First-principles data

| Formula | Space group | System | Theory | Remark | Result |
|---|---|---|---|---|---|
| zinc- and niobium-codoped wurtzite GaN, with 8.33% and 4.17% of cation sites occupied, respectively | - | relaxed lattice parameters and positions (zero stress), one Ga42Zn4Nb2N48 SQS, no configurational averaging | DFT-HSE06 | not checked against measurements | basal-plane static dielectric constant at fixed strain 9.95; c-axis static dielectric constant, strain-clamped 11.16 |
| CH3CH2CH2CH/Ir(111) | - | - | rev-vdW-DF2 | - | net adsorbate charge (Bader partitioning of the electron density) -0.11 e; ΔΦ upon adsorption (1 adsorbate per 1.03 nm²) -0.73 eV; highest harmonic vibrational frequency of the adsorbate 3013 cm⁻¹ |
| amorphous SiO2 with 4.1 OH/nm² | - | reaction O-H* + RuO4 → O-RuO3(OH)* at a full inhibitor layer of octylphosphonic acid (bound by OctPO3H2 + OH* → PC8H18O3* + H2O; 4.1 per nm²), less one molecule per cell,, 1.45 nm² supercell, gas pressure 10 Pa | transition-state theory on optB88-vdW//r2SCAN+rVV10 | not checked against measurements; an unconfirmed saddle; one patch of a glass that a learned potential made; the reference layer relaxed to a lower form; the slab has a lower form; with estimated vibrations | log10 of the forward rate constant from the adsorbed state (s⁻¹) at 250 °C -1.7 |
| sapphire (Al2O3) | - | vacancy on the O sublattice (V_O), charge -1, spin 1/2, about C1 symmetry, nucleus: Al with 3 O at 1.92 to 2.03 Å, 2.68 Å from the atom with the most spin | PBEsol on HSE06 geometries | this charge is never the stable one; the isotropic part lacks core polarization | ²⁷Al isotropic hyperfine coupling constant 5.16 MHz; ²⁷Al dipolar hyperfine coupling b (A∥ = a_iso + 2b) 25.2 MHz |
| elementary step cyclo[C(CCH2)CHCH(O)CHCHCH]* + O* -> cyclo[C(CCH)CHCH(O)CHCHCH]* + OH* on the Mo(111) surface | - | - | r2SCAN+rVV10//rev-vdW-DF2 | the same calculation in rev-vdW-DF2 missed its lab check | activation barrier with respect to the separately adsorbed reactants 0.93 eV |
| Al3Lu | Pm-3m | jump of one host Lu atom into a neighboring Lu vacancy, 4.16 Å jump with fractional vector 1, 0, 0 | r2SCAN + a wind-force scattering model | this method missed its lab check; another atom leaves its site on the way; its sign is often wrong in transition metals | K (= Z*w·ρ, j ∥ jump direction, negative along the electron flow) -221 μΩ-cm |
| adsorbed SiCl2 on the Si-terminated (011) surface of MnP-type RhSi (axis convention b < a < c) | - | - | detailed balance with unit sticking on optB88-vdW//rev-vdW-DF2 | the same calculation in rev-vdW-DF2 missed its lab check on binding energies | lg(k_des/s⁻¹) at T = 200 °C -10.4; lg(k_des/s⁻¹) at T = 300 °C -5.7; lg(k_des/s⁻¹) at T = 400 °C -2.4 |
| (OH + H)/Si0.5Ge0.5(100) (Si–OH and Ge–H on each dimer, alternate sides of the row) | - | O atom (bonded to Mo; one of 2 alike) of intact adsorbed MoO2Cl2, at a coverage of 0.82/nm² | r2SCAN on r2SCAN+rVV10 geometries | one random arrangement of the alloy; at best metastable, as a reacted form is lower; less sure, as electrons probably drifted into a level that the hole pulls down | Bader atomic charge q(O) in the core-hole final state, hole charge counted -0.51 e; change in adsorbate Bader electron population from the ground state to the core-hole state (overestimates electron transfer) 0.62 |